First-principles data

According to r²SCAN, CuZn2Ga (Cmcm) has a width of hyperbolic range of 0.00 eV and a mean interband ε2 from 800 to 2500 nm of 31.

At the r²SCAN level, hexagonal Sr₂Pd₆Ge₃ (strontium palladium germanide) (#189) shows a width of hyperbolic range of 0.00 eV and a mean interband ε2 from 800 to 2500 nm of 33.

At the r²SCAN level, tetragonal intermetallic LaPt₂Ga₂ (#129) shows a width of hyperbolic range of 0.00 eV and a mean interband ε2 from 800 to 2500 nm of 38.

According to r²SCAN, Mg2ZnGa (P21/m) has a width of hyperbolic range of 0.41 eV and a mean interband ε2 from 800 to 2500 nm of 23.

According to r²SCAN, monoclinic intermetallic Hf₂RhGa₂ (#12) has a width of hyperbolic range of 0.00 eV and a mean interband ε2 from 800 to 2500 nm of 42.

At the r²SCAN level, tetragonal intermetallic CaLaAg₂ (#123) shows a width of hyperbolic range of 0.00 eV and a mean interband ε2 from 800 to 2500 nm of 23.

According to r²SCAN, tetragonal intermetallic AgZnIn (#129) has a width of hyperbolic range of 0.00 eV and a mean interband ε2 from 800 to 2500 nm of 54.

According to r²SCAN, monoclinic NiAuSb₄ (nickel gold antimonide) (#14) has a width of hyperbolic range of 0.00 eV and a mean interband ε2 from 800 to 2500 nm of 39.

According to r²SCAN, orthorhombic intermetallic SrAgIn₃ (#63) has a width of hyperbolic range of 0.00 eV and a mean interband ε2 from 800 to 2500 nm of 30.

At the r2SCAN+rVV10 level, monoclinic Y₅Te₆ (yttrium telluride) (#12) shows a width of hyperbolic range of 0.00 eV and a mean interband ε2 from 800 to 2500 nm of 7.9.

According to r²SCAN, Ba4AgAu3 (Pmm2) has a width of hyperbolic range of 0.00 eV and a mean interband ε2 from 800 to 2500 nm of 19.

According to r²SCAN, NiZn2In (Cmcm) has a width of hyperbolic range of 0.00 eV and a mean interband ε2 from 800 to 2500 nm of 40.

According to r²SCAN, orthorhombic intermetallic Ca₂PtZn₅ (#63) has a width of hyperbolic range of 0.00 eV and a mean interband ε2 from 800 to 2500 nm of 54.

At the r²SCAN level, tetragonal LaCu₂GaSi (lanthanum copper gallium silicide) (#107) shows a width of hyperbolic range of 0.00 eV and a mean interband ε2 from 800 to 2500 nm of 19.

According to r²SCAN, YPd4CuIn2 (R-3m) has a width of hyperbolic range of 0.00 eV and a mean interband ε2 from 800 to 2500 nm of 26.

At the r²SCAN level, CaIn4 (C2/m) shows a width of hyperbolic range of 0.00 eV and a mean interband ε2 from 800 to 2500 nm of 42.

According to r²SCAN, tetragonal intermetallic Sr₂LaPt₄Ga₃ (#115) has a width of hyperbolic range of 0.00 eV and a mean interband ε2 from 800 to 2500 nm of 33.

According to r²SCAN, Y2Ir2Al3 (C2/m) has a width of hyperbolic range of 0.00 eV and a mean interband ε2 from 800 to 2500 nm of 31.

At the r²SCAN level, tetragonal intermetallic Ti₄Rh₁₅Sn (#123) shows a width of hyperbolic range of 0.00 eV and a mean interband ε2 from 800 to 2500 nm of 53.

According to r²SCAN, tetragonal intermetallic V₂Ni₉Cu (#123) has a width of hyperbolic range of 0.00 eV and a mean interband ε2 from 800 to 2500 nm of 70.

According to r²SCAN, tetragonal Au₆SnSb (gold tin antimonide) (#139) has a width of hyperbolic range of 0.00 eV and a mean interband ε2 from 800 to 2500 nm of 58.

According to r²SCAN, orthorhombic ordered In₀.₅Ga₀.₅ (#47) has a width of hyperbolic range of 0.00 eV and a mean interband ε2 from 800 to 2500 nm of 48.

At the r²SCAN level, hexagonal intermetallic Ti₃Pt₂Ga₃ (#189) shows a width of hyperbolic range of 0.00 eV and a mean interband ε2 from 800 to 2500 nm of 51.

At the r²SCAN level, tetragonal intermetallic LaMg₂AuGa (#107) shows a width of hyperbolic range of 0.00 eV and a mean interband ε2 from 800 to 2500 nm of 37.